Calculated properties

We ran r2SCAN-L on Al12Co2Ni in C2/m, monoclinic (remark: doubtful: it includes the strain energy of another functional's geometry) and found that its E_mix (ref. Al4Co and Al4Ni, both Cmmm) is 26.66 meV atom⁻¹.